Simulation summary

At the PBE+D3(BJ) level, Sb₂Se₂Te [C2/m] shows a lattice constant a of 7.124 angstrom, a b lattice parameter of 4.111 angstrom, a lattice parameter c of 9.830 angstrom, a crystal density of 6.288 g/cm3, a nearest-neighbor distance averaged over all atoms of 2.879 angstrom and an average bond length from Se to its 3 closest atoms of 2.816 angstrom.
When TiSi2 (Fddd) is measured, the work function is 3.95 eV. At the PW91 level, C54 titanium disilicide(001) (film thickness 6.3 Å) shows an E_vac − EF of 3.77 eV.